Simulation summary

The O-Nb pair (O_{i}–Nb_{Hf}) in monoclinic HfO2 (P2_1/c, no. 14) was studied in HSE, where its total magnetisation (charge state +3) equals 0 Bohr magnetons.

NiIrTeO6 (P-31c) was studied in r²SCAN+U, where its magnitude of the spin contribution to the iridium magnetic moment in the presence of SOC equals 0.10 Bohr magnetons and its net μ_spin (SOC) equals 0.22 μB per formula unit.

Ni6SbSe2 (I4mm, no. 107) was studied in r²SCAN with spin–orbit coupling, where its magnetic anisotropy energy density equals -0.028 MJ/m³ and its magnetic anisotropy energy (MAE) equals -0.011 meV per magnetic atom.

A Mn dopant on a Bi site in Bi4Se3S3 (Pmc2_1, no. 26) (site 2b at 0.5 0.42 0.97, in the growth that favours it most) was studied in r²SCAN+rVV10 with HSE06 band edges, where its defect formation energy at the valence band maximum (q = +3) equals -0.42 eV.